When AlH2(CH2CHCH2)(ads) on NiAl(100) with Al termination is calculated with detailed balance with unit sticking on RPBE//rev-vdW-DF2 (remark: the same calculation in rev-vdW-DF2 missed its lab check on binding energies; some starts fell apart, so it may be short-lived), the common logarithm of the desorption rate coefficient k_des in s⁻¹ at 200 °C is -5.3, the common logarithm of the desorption rate coefficient k_des in s⁻¹ at 300 °C is -1.0 and the common logarithm of the desorption rate coefficient k_des in s⁻¹ at 400 °C is 1.9.